MGGAC gives Pb2ZnNSb [P21/m, no. 11] (remark: doubtful) an average DOS within approximately ±0.2 eV of the Fermi level of 0.291 states/eV per atom.

rMGGAC gives CrB-type YSi [Cmcm] (+1.5% shear strain between [001] and [010]) an average DOS within approximately ±0.2 eV of the Fermi level of 0.446 states/eV per atom and an average Fermi velocity of 4.975 10⁵ m/s.

PBEsol predicts that TiNiAl3 [P3m1, no. 156] has an average DOS within approximately ±0.2 eV of the Fermi level of 0.706 states/eV per atom.

r2SCAN predicts that LaGe (lanthanum monogermanide) [Cmcm, no. 63] has an average DOS within approximately ±0.2 eV of the Fermi level of 0.625 states/eV per atom.

PBEsol+SOC predicts that FeIrPtGa [F-43m, no. 216] has an average DOS within approximately ±0.2 eV of the Fermi level of 1.065 states/eV per atom, a maximum site-projected spin moment of 2.973 Bohr magnetons and a largest single-atom μ_orb (magnitude) of 0.049 Bohr magnetons.

HSE06 predicts that Hf3Ti2In3 [Immm, no. 71] (+2.4% shear strain between [001] and [100]) has an average DOS within approximately ±0.2 eV of the Fermi level of 0.529 states/eV per atom, a ΔE vs. the undeformed cell of 2.754 meV atom⁻¹ and a tangential stress of 1.805 GPa.

MGGAC predicts that TiMnTe4 [P-3m1, no. 164] has an average DOS within approximately ±0.2 eV of the Fermi level of 0.446 states/eV per atom, a spin polarisation near the Fermi level of 57.60 % and a maximum site-projected spin moment of 3.677 Bohr magnetons.

r2SCAN predicts that MnCo2Tl3 [P4/mmm] has an average DOS within approximately ±0.2 eV of the Fermi level of 0.797 states/eV per atom, a spin polarisation near the Fermi level of -54.60 % and a maximum site-projected spin moment of 4.383 Bohr magnetons.

optPBE-vdW gives Ag9Cu [C2/m, no. 12] an average DOS within approximately ±0.2 eV of the Fermi level of 0.252 states/eV per atom.

WC predicts that Bi2AsSeCl [I-4m2, no. 119] has an average DOS within approximately ±0.2 eV of the Fermi level of 0.109 states/eV per atom.

LAK predicts that SnGe3C2 [P3m1, no. 156] has an average DOS within approximately ±0.2 eV of the Fermi level of 0.097 states/eV per atom.

r2SCAN predicts that CdZn4Se2Te3 [C2/m, no. 12] (at 1.5 GPa) has an average DOS within approximately ±0.2 eV of the Fermi level of 0.224 states/eV per atom.

HSE06 gives Mg2Be2ZnTe5 [R3m, no. 160] an average DOS within approximately ±0.2 eV of the Fermi level of 0.144 states/eV per atom.

r2SCAN predicts that Ca3PdGa3Ge2 [P-62m] (+3% biaxial strain in the (0001) plane) has an average DOS within approximately ±0.2 eV of the Fermi level of 0.281 states/eV per atom, a ΔE vs. the undeformed cell of 12.91 meV atom⁻¹ and a direction-averaged in-plane stress σip (positive for tension) of 3.327 GPa.

r2SCAN gives Ni2AgIn4 [R-3m] an average DOS within approximately ±0.2 eV of the Fermi level of 0.450 states/eV per atom, a shear modulus (VRH average) of 27.54 GPa, an aggregate Young's modulus Y (VRH) of 74.21 GPa, a C11 of 110.3 GPa, a C12 of 64.90 GPa and a C13 of 64.54 GPa.

MS-PBEl gives MoNiAg2Al6 [Amm2, no. 38] (-2% uniaxial strain along [100]) an average DOS within approximately ±0.2 eV of the Fermi level of 0.313 states/eV per atom.